{"formula": "CaLaMgSbO6", "sg": "#7", "xc": "r2SCAN meta-GGA", "atomic volume [Å³ per atom]": 12.3}